Computed values

r²SCAN predicts that cubic Laves phase HfNi2 has a DOS near E_F (about ±0.4 eV) of 0.657 states/eV per atom. r²SCAN predicts that Co2 Ni1 V1 in R-3m (remark: doubtful) has a DOS near E_F (about ±0.4 eV) of 0.621 states/eV per atom, a spin polarization P close to the Fermi level of -52.03 % and a max. atomic spin moment m_s of 1.119 Bohr magnetons. r2SCAN+D3(BJ) gives a La atom occupying a Sr lattice site in Bi2 Sr2 Zn1 in Ibam (x_La = 25%) (remark: doubtful) a DOS near E_F (about ±0.4 eV) of 0.265 states/eV per atom. GGA-PBE gives the neutral Ga self-interstitial in As2 Ga2 In1 Sb1 in P3m1 (supercell of 24 atoms) a DOS near E_F (about ±0.4 eV) of 0.126 states/eV per atom. LDA gives As1 Cu1 Ge1 in F-43m a DOS near E_F (about ±0.4 eV) of 0.260 states/eV per atom. GGA-PBE predicts that a neutral missing Ge atom (site 1 of 2) in ordered TiSi0.625Ge0.375 in P2/m (supercell of 32 atoms) has a DOS near E_F (about ±0.4 eV) of 0.644 states/eV per atom. GGA-PBE predicts that Ni3 Pt2 Ru1 in C2/m has a DOS near E_F (about ±0.4 eV) of 1.490 states/eV per atom, a spin polarization P close to the Fermi level of -17.72 % and a max. atomic spin moment m_s of 0.557 Bohr magnetons. GGA-PBE predicts that a La atom occupying a Sr lattice site in Ba1 O6 Sb1 Sr1 V1 in F-43m (1 of 4 replaced) (remark: doubtful) has a DOS near E_F (about ±0.4 eV) of 0.367 states/eV per atom and a spin polarization P close to the Fermi level of 95.09 %. GGA-PBEsol predicts that a Hf atom occupying a Nb lattice site (next to 3 C and 3 O) in C1 Nb2 O1 in P-62m (x_Hf = 16.7%) has a DOS near E_F (about ±0.4 eV) of 0.133 states/eV per atom. r²SCAN gives an Al atom occupying a Ga lattice site (site 2 of 2) in Ga3 Zr1 in I4/mmm (x_Al = 6.67%) a DOS near E_F (about ±0.4 eV) of 0.285 states/eV per atom. GGA-PBEsol gives a neutral missing Si atom in Fe1 La1 Si1 in P4/nmm (supercell of 24 atoms) a DOS near E_F (about ±0.4 eV) of 1.029 states/eV per atom. GGA-PBE predicts that Be1 Co2 Ti1 in Fm-3m has a DOS near E_F (about ±0.4 eV) of 0.310 states/eV per atom. r²SCAN gives C3 Nb2 Ta2 in R3m a DOS near E_F (about ±0.4 eV) of 0.310 states/eV per atom. GGA-PBE gives AlB2-type ScB2 a DOS near E_F (about ±0.4 eV) of 0.300 states/eV per atom, a direction-averaged ω_p of 5.533 eV, an in-plane Drude plasma frequency of 5.644 eV, an intraband plasma frequency ω_p (E ∥ c) of 5.305 eV, a (ρλ)_avg over directions of 10.01 10⁻¹⁶ Ω m² and a ρ_0λ within the basal plane of 9.500 10⁻¹⁶ Ω m². GGA-PBEsol gives ordered In0.75Ga0.25Sb in R3m a DOS near E_F (about ±0.4 eV) of 0.075 states/eV per atom. r²SCAN gives Re substituting for W in tetragonal WSi2 in I4/mmm (1 in 9) a DOS near E_F (about ±0.4 eV) of 0.124 states/eV per atom.